Simulation summary

formula & case & method & remark & ΔG$_{rxn}$ at 25 °C [kJ mol⁻¹] \\
\hline
formation of P(O)(OH)$_2$(OCd(OH)(H$_2$O)$_2$) and TeH$_2$ from H$_3$PO$_4$ and Cd(OH)(TeH)(H$_2$O)$_2$ in water & undissociated molecules at 1 mol/L in pure water, no explicit solvent & DLPNO-CCSD(T)/CBS//B3LYP-D4 plus ωB97M-V/SMD solvation & checked against only a few measurements & 25.9 \\